Q: What does PET-MAD-S 1.6 (machine-learned potential) give for Pb2La3Ca3 (space group R-3m) (superlattice with a 1 + 1 repeat)?
A: The bulk modulus is 36 GPa.

Task: estimate the DFT-PBEsol result for EuSrAgAuAs2 (space group P3m1) (1 + 1 superlattice).
Answer: net magnetic moment 1.16 μB per atom

Task: estimate the optB88-vdW result for Zr2CN (space group P-3m1) (1 + 1 superlattice).
Answer: volume 12.8 Å³ per atom

Q: What does PBE+D3(BJ) give for ordered W0.5Mo0.5SeS (space group P3m1) (superlattice with a 2 + 2 repeat)?
A: The highest zone-centre vibration of the computed cell is 438.0 cm⁻¹.